First-principles data

1. Na3Sr2CaSb2Bi (Amm2), neutral sodium vacancy defect (site 2 of 2), 36-atom supercell, referenced to the pure elements: PET-OMat-S+D3(BJ) (machine-learned potential) defect formation energy 1.24 eV
2. InIr4Ti3 (P4/mmm), neutral indium vacancy defect, 32-atom supercell, referenced to the pure elements: PET-OMat-S (machine-learned potential) defect formation energy 1.34 eV
3. Ni3CuY2Ge4 (P-4m2), neutral germanium vacancy defect (site 1 of 3), 30-atom supercell, referenced to the pure elements: DFT-r2SCAN defect formation energy 1.68 eV
4. PdPt3Ba2Ge4 (P-4m2), neutral barium vacancy defect, 30-atom supercell, referenced to the pure elements: DFT-PBEsol defect formation energy 3.69 eV
5. PdSrSb (P63/mmc), neutral antimony self-interstitial, 24-atom supercell, referenced to the pure elements: MACE-MPA-0 (machine-learned potential) defect formation energy 1.02 eV
6. Nb2Y2C3 (P-1), neutral nitrogen interstitial, 35-atom supercell, referenced to the pure elements: DFT-HSE06 (remark: doubtful: it includes the strain energy of another functional's geometry) defect formation energy -2.29 eV
7. PtSn2TiSe8 (P1), neutral tin vacancy defect (site 2 of 2), 24-atom supercell, referenced to the pure elements: r²SCAN+rVV10 defect formation energy 2.38 eV
8. Ru6IrAg (P4/mmm), neutral O interstitial, 32-atom cell, from the pure elements: DFT-r2SCAN defect formation energy -0.14 eV
9. Sc8C3NS3 (R-3m), neutral carbon vacancy defect, 30-atom supercell, referenced to the pure elements: DFT-r2SCAN defect formation energy 2.39 eV
10. PdAl4Si (I41/amd), neutral Si vacancy, 48-atom cell, from the pure elements: PET-OMAD-S (machine-learned potential) defect formation energy 1.05 eV
11. RaGaAs (P3m1), neutral As-on-Ga antisite, 27-atom cell, from the pure elements: r²SCAN+SOC (remark: doubtful: it includes the strain energy of another functional's geometry) defect formation energy 0.10 eV
12. ZnCd3Se2Te2 (Amm2), neutral zinc vacancy defect, 32-atom supercell, referenced to the pure elements: DFT-r2SCAN defect formation energy 2.80 eV